SiO$_2$ (amorphous, Si-CH$_3$ coverage 4.1 nm⁻²), C atom (in a molecule with no bond to the surface; bonded to 3 H and C; one of 4 alike) of intact adsorbed SiH2(NEt2)2, adsorbed at a surface density of 0.69 × 10¹⁴ per cm²; HSE06 ΔSCF on r2SCAN+rVV10 geometries (remark: its lab check passed, but had no case like this; one small patch, and a learned potential made the glass); C 1s BE (vs. E$_{vac}$ of the adsorbate-free surface, one-point calibration to experiment) 289.11 eV
α-AlF$_3$(01-12) with an added AlF$_3$ monomer, reaction Al* + 3 F* + Hacac(g) → AlF2(acac)(g) + HF(g) at the added Al atom (originally bonded to 5 F), 1.92 nm^2 surface supercell; r2SCAN+rVV10 (remark: this method missed its lab check on which materials etch); overall reaction energy per atom removed 2.32 eV
anatase TiO$_2$ [No. 141], substitutional magnesium impurity at the titanium site, at the chemical-potential limit giving the lowest formation energy, Δμ(Mg) = -5.14 eV, Δμ(Ti) = -7.8 eV (elemental references); r2SCAN with HSE06 band edges (remark: not checked against measurements); ΔE$_f$(q = +2) with the Fermi energy at the VBM 1.74 eV; ΔE$_f$(q = +1) with the Fermi energy at the VBM 2.52 eV; ΔE$_f$(q = -2) with the Fermi energy at the VBM 5.48 eV; formation energy with the Fermi level at midgap 1.84 eV
the gas-phase dissociation IrF4 → IrF3 + F; B2GP-PLYP-D3(BJ)//ωB97X-D3(BJ) (remark: not checked against measurements); bond cleavage energy at 0 K 3.80 eV
amorphous form of InGaZnO$_4$, In atom (bonded to 6 O; to 7 O without the defect; 3.65 Å from the defect) at interstitial H (charge -1; as a hydroxyl; nearest metals Zn at 2.3 Å, Ga at 2.4 Å, Zn at 2.6 Å, Ga at 2.7 Å and Zn at 2.7 Å); r2SCAN (remark: not checked against measurements; a learned potential made the glass; the structure isn't a minimum in HSE06; it may ionize in a larger cell; metals trap two of the electrons, and in HSE06 such forms are almost never as stable as charge +1; includes a lasting rearrangement of the glass; without the cell's charged background, about 0.2 eV higher per unit of positive charge; with the core hole its sign may differ); initial-state In 1s core-level binding energy shift relative to the In average in the defect-free film 0.01 eV; ΔE$_B$(In 1s, initial state) with respect to the same site in the defect-free cell 0.00 eV
otherwise chlorine-covered, 2×1-reconstructed (001) surface of silicon, reaction CH3* + H* → CH4(g) (recombinative desorption) at the two atoms of one dimer (Ge-CH3 and Ge-H), slab area 2.36 nm² per cell; transition-state theory on rev-vdW-DF2//r2SCAN+rVV10 (remark: r2SCAN+rVV10 missed its lab check on barriers); log₁₀(k/s⁻¹) for barrier crossing at 400 °C -2.3; log₁₀(k/s⁻¹) for barrier crossing at 600 °C 1.4; log₁₀(k/s⁻¹) for barrier crossing at 800 °C 3.7; log₁₀(k/s⁻¹) for barrier crossing at 1000 °C 5.3
monoclinic ZrO$_2$ [No. 14], substitutional lanthanum impurity at the zirconium site, charge 0, spin 1/2, about C1 symmetry, nucleus: Zr with 7 O at 2.06 to 2.26 Å, 6.83 Å from the atom with the most spin; PBEsol on HSE06 geometries (remark: a lower, rearranged state exists); e²qQ/h (⁹¹Zr) -21.8 MHz; spin density integrated over the atom's Voronoi cell 0.000 electrons
the reaction Mo(N(CH3)2)3N* → Mo(N(CH3)2)2N* + N(CH3)2* on Mo/N-terminated β-Mo2N(001); rev-vdW-DF2; Mo-N bond length in the transition state (breaking bond) 3.27 Å; abs(ν$_{imag}$) at the TS, rigid slab 116 1/cm; total net Bader charge of the adsorbed species in the TS geometry -0.97 e; change in forward activation energy on including zero-point energy -0.03 eV